Task: estimate the mBEEF result for orthorhombic AgCuLa2Ba2O8 [#38] (remark: doubtful: it includes the strain energy of another functional's geometry).
Answer: E_mix (ref. BaLaCuO4 and BaLaAgO4, both I4mm) -6.826 meV atom⁻¹